Computed values

## In2TiS3 [P21/m], on the lattice of In2TiSe3
TM results
remark: doubtful: the gap is so narrow that the bands may be crossed or inverted
computed band-gap energy: 0.0 eV